## CuPt₂Co₂(010) surface [No. 44], 7.2 Å thick layer
r2SCAN results
surface energy γ: 1.92 J/m2